InAl2B2As5 in R3m, (11-20) surface, 5.7 Å film; r2SCAN+D3(BJ); ionisation energy 4.63 eV
Sb2AsS2, sheet; r²SCAN; ionisation energy 4.70 eV
Cd2Cs2SPo2 (010) in C2/m, slab thickness = 11.8 Å; HSE06; ionisation energy 4.94 eV
ordered Ga0.5Al0.5Bi (11-20) in R3m, slab thickness = 11.2 Å; r²SCAN; ionisation energy 4.34 eV
PtSnZrS6 in Cm, nanosheet, N = 2 layers; MS-B86bl; ionisation energy 6.39 eV
Ca2BiF in P21/c, (110) surface, 10.6 Å film; HSE06; ionisation energy 4.15 eV
NaLi2Sb in Fm-3m, (110) surface, 16.7 Å film; PBEsol; ionisation energy 3.73 eV
In2Cs2As2S, film, in (110) orientation,, film thickness ~12 Å, plane indexed on the ordered lattice; SCAN+rVV10; ionisation energy 3.56 eV
WMoS2Se2 in P2/m, sheet, 1 layer; rVV10 (remark: doubtful); ionisation energy 6.04 eV
CsAcSSe in R3m, (11-20) surface, 6.7 Å film; HSE06; ionisation energy 4.33 eV
HgBa2O2Br2 (010) in C2/m, slab thickness = 4.2 Å; HSE06; ionisation energy 6.91 eV
La2SrS2F4 (100) in I4/mmm, slab thickness = 8.0 Å; r2SCAN+SOC; ionisation energy 5.10 eV
ordered SrSe0.8Te0.2 (001) in I4/m, slab thickness = 12.6 Å; LDA; ionisation energy 4.77 eV
Li4SeO5 (001) in C2/c, slab thickness = 15.5 Å; TASK; ionisation energy 5.60 eV
CdAg2SiS3Te (010) in Cm, slab thickness = 11.8 Å; PBEsol; ionisation energy 5.71 eV
BiLaO4, film, in (001) orientation,, film thickness ~10 Å, plane indexed on the ordered lattice; HSE06; ionisation energy 6.75 eV
HfSTe in P3m1, nanosheet, N = 2 layers; HSE12s; ionisation energy 5.00 eV
KHO (010) in P2_1/c, slab thickness = 9.8 Å; r²SCAN; ionisation energy 4.25 eV
Rb2TeAt6 in I4/m, (101) surface, 20.2 Å film; MS1; ionisation energy 5.52 eV
LiCN (010) in Pnma, slab thickness = 9.1 Å; LAK; ionisation energy 8.12 eV
ScRbGeBr6 (11-20) in P312, slab thickness = 10.5 Å; PBEsol; ionisation energy 6.25 eV
ordered Mg0.5Zn0.5S (010) in Pmc2_1, slab thickness = 20.3 Å; PBEsol+D3; ionisation energy 6.11 eV
CdSe, film, in (10-10) orientation,, thickness ≈ 11 Å, S substituted for the outermost Se; LDA; ionisation energy 6.00 eV
RhBr3 in C2/m, sheet, 2 layers; LDA; ionisation energy 6.05 eV
Zr2Sc2O7 (010) in C2/m, slab thickness = 13.3 Å; rSCAN; ionisation energy 7.07 eV
Cd3Se2Te (010) in Imm2, slab thickness = 13.2 Å; HISS; ionisation energy 6.13 eV
CaGeO3 in C2/c, (001) surface, 5.4 Å film; r²SCAN; ionisation energy 6.19 eV
Sr4SbBr5 (010) in C2/m, slab thickness = 6.9 Å; PBEsol; ionisation energy 3.29 eV
BaSbO2Cl in Cmcm, (100) surface, 5.8 Å film; r2SCAN+D3(BJ); ionisation energy 6.28 eV
ThP2S6 (101) in P4_2/m, slab thickness = 11.3 Å; r²SCAN; ionisation energy 6.62 eV
Mg2HfO4 in C2/m, (100) surface, 21.1 Å film; r²SCAN; ionisation energy 6.58 eV
antifluorite Mg2Si (111), slab thickness = 11.0 Å; PBEsol; ionisation energy 3.37 eV